DFT results

Within GGA-PBEsol, C2VW [#187] (+6.75% shear strain between [1-100] and [0001]) is found to have a nearest-neighbor distance averaged over all atoms of 2.036 Å, a shortest center-to-vertex distance in the V coordination polyhedron of 2.035 Å and a longest V bond length in the first coordination shell of 2.082 Å.